Calculated properties

DFT (r2SCAN) predicts that B at the Σ17 (530)[001] STGB in bcc W (one solute per 0.88 nm² of boundary area) (remark: not checked against measurements) has an energy change on moving the solute from an interstitial site in bulk W to its most stable site on either fracture surface of -4.02 eV.